Calculations on C12H20N2O2 in C2/c with r²SCAN+rVV10 yield a hole mass (at 5° from c) of 15 m_e. With r²SCAN+rVV10, we obtain for Cl₅Fr₄Tl in I4 a hole mass (along c) of 1.0 m_e. With r²SCAN+rVV10, we obtain for Br₅CaCuK₂ in Cmc2₁ a hole mass (along a) of 1.2 m_e and a hole mass (along c) of 3.2 m_e. Calculations on Cr₂NiO₂₄P₆Ti₃ in P1 with r²SCAN+U yield a hole mass (at 5° from [011]) of 5.0 m_e and a hole mass (at 4° from [01−1]) of 43 m_e.